Simulation summary

HfFeSi3 (Pba2, no. 32); r²SCAN; calculated bandgap: 0.0 eV
PON (C2, no. 5); r²SCAN; signed distance to the hull of all other phases (positive above): 221 meV per atom
Zn3PtO5 (Pmn21, no. 31); r²SCAN; D_calc: 7.68 g/cc; signed distance to the hull of all other phases (positive above): 9 meV per atom; atomization energy per atom: 4.01 eV/atom
Li6Ni3Fe5CrO15 (C2/c, no. 15); r²SCAN+U; D_calc: 4.91 g/cc; signed distance to the hull of all other phases (positive above): 10 meV per atom
InTiF4 (Pna21, no. 33); r²SCAN+U; D_calc: 4.26 g/cc; signed distance to the hull of all other phases (positive above): 1 meV per atom
SrFe5Ni4Si4 (I4/mcm, no. 140), double counting: fixed, bands: pbesol, kelvin: 600; PBEsol+DMFT at 600 K with a fixed double counting, paramagnetic; paramagnetic DMFT band gap: 0.0 eV; DMFT mass enhancement 1/Z: 2.55; electronic specific heat coefficient γ per formula unit from dynamical mean-field theory: 135.3 mJ/(mol K²); maximum single-axis long-lived local moment of the paramagnetic phase from DMFT: 1.33 μB; largest DMFT instantaneous local moment m_inst along the spin quantisation axis: 2.10 μB
TiV2O4 (P63mc, no. 186); r²SCAN+U; net spin moment: 0.0 μ_B/atom
V12Fe5B2 (Cmmm, no. 65); r²SCAN; mean atomic volume: 12 Å³ per atom
Mo3Cr (P4/nmm, no. 129); r²SCAN; mean atomic volume: 15 Å³ per atom
(11-20)-oriented Ti5MnSb3 surface (P63/mcm, no. 193); r²SCAN; vacuum work function: 4.2 eV
Zr3Ti2Mn3 (R-3m); r²SCAN; largest local moment: 3.02 μB; volume magnetization μ0M: 0.07 T; magnitude of the spin polarisation of the Fermi-level density of states: 7 %
pyrochlore Mn2Sb2O7; r²SCAN+U; largest local moment: 4.31 μB; volume magnetization μ0M: 0.00 T; energy of the lowest non-ferromagnetic order relative to the ferromagnetic state: -5 meV per magnetic atom